Crystal, Space group, System, Method, Remark, Result
monoclinic ordered SnCdSe0.5Te1.5, Pm, -, r2SCAN, doubtful, one-third of the trace of the high-frequency dielectric tensor 10.40; mean long-wavelength refractive index 3.225
Heusler SnCo2Fe, Fm-3m, -, TM, -, theoretical band gap Eg 0.00 eV
triclinic ordered CuHgInTe1.5S1.5, P1, -, PBEsol, -, isotropic shear modulus μ (Hill approximation) 19.40 GPa; VRH Young's modulus 52.16 GPa; highest Γ-point phonon frequency of the simulation cell 298.0 cm⁻¹; ΔE_mix vs. Cm CuHgInTe3 and Cm CuHgInS3 23.88 meV per atom; Voigt-Reuss-Hill Poisson ratio ν_VRH 0.344; polycrystalline longitudinal sound velocity 3.556 km s⁻¹
ZrNbAlC, P63mc, -, MACE-MPA-0 (machine-learned potential), -, B0 142 GPa
LaPdGa2Si, Imm2, -, vdW-DF3-opt2, -, ΔHf -0.73 eV atom⁻¹
hexagonal Cd5Au, P-62m, -, HISS+SOC, -, V/N 20.1 Å^3/atom
rhombohedral GePb9, R3m, -, HSE06, -, theoretical band gap Eg 0.00 eV
CdGe4Te5, I4/mmm, -, r2SCAN, without LO-TO splitting, highest phonon wavenumber at q = 0 (without LO–TO splitting) 138 cm⁻¹
tetragonal Al2GaZr, I4/mmm, -, PBEsol, without LO-TO splitting, highest phonon wavenumber at q = 0 (without LO–TO splitting) 305 cm⁻¹
tetragonal Al2PdIr2FeTi2, P-4m2, -, SevenNet-l3i5 (machine-learned potential), -, ΔHf -0.88 eV atom⁻¹
tetragonal Cu2SiO4, I-42d, -0.8% (001) biaxial strain, LDA+U, -, maximum spin magnetic moment on a single atom 0.687 Bohr magnetons
monoclinic Sc6As3TeSe2, C2/m, -, SevenNet-0 (machine-learned potential), without LO-TO splitting, highest phonon wavenumber at q = 0 (without LO–TO splitting) 210 cm⁻¹